tetragonal Ba2Sr4Bi3O2(101) surface [#139] (9.9 Å thick film) was studied in GGA-PBEsol, where its mean distance to the closest neighbouring atom equals 2.750 Å, its film thickness t from the outermost nuclear positions equals 9.011 Å and its minimum interatomic distance equals 2.432 Å.
Within r²SCAN, tetragonal Mg4Ag5Sn(110) surface [#123] (7.2 Å thick film) is found to have a mean distance to the closest neighbouring atom of 2.830 Å, a film thickness t from the outermost nuclear positions of 5.716 Å and a minimum interatomic distance of 2.786 Å.
Within GGA-PBEsol, the (100) surface of U2Ir2Sn [P4/mbm] (3.8 Å film) is found to have a mean distance to the closest neighbouring atom of 2.645 Å, a film thickness t from the outermost nuclear positions of 2.051 Å and a minimum interatomic distance of 2.611 Å.
Within HSE, the (001) surface of CaTl2Br4 [C2/m] (15.8 Å film) is found to have a mean distance to the closest neighbouring atom of 2.977 Å, a film thickness t from the outermost nuclear positions of 13.62 Å and a minimum interatomic distance of 2.865 Å.
The (001) surface of Pt3Ge2Si2 [C2/m] (14.9 Å film) was studied in r²SCAN, where its mean distance to the closest neighbouring atom equals 2.438 Å, its film thickness t from the outermost nuclear positions equals 13.39 Å and its minimum interatomic distance equals 2.394 Å.
tetragonal Pt3Cu4(101) surface [#139] (8.2 Å thick film) was studied in r²SCAN, where its mean distance to the closest neighbouring atom equals 2.486 Å, its film thickness t from the outermost nuclear positions equals 7.774 Å and its minimum interatomic distance equals 2.379 Å.
Within GGA-PBEsol, a (010) thin film of IrRh2In3 (t_film ≈ 13 Å, surface ∥ parent {110}_cubic, outermost In → Zn) is found to have a mean distance to the closest neighbouring atom of 2.688 Å, a thickness excluding van der Waals radii of 10.73 Å and a first-neighbor distance from a substitutional site to the film's host atoms of 2.667 Å.
Within HSE, orthorhombic Sn2OFBr(110) surface [#67] (10.3 Å thick film) is found to have a mean distance to the closest neighbouring atom of 2.287 Å, a film thickness t from the outermost nuclear positions of 8.544 Å and a minimum interatomic distance of 2.070 Å.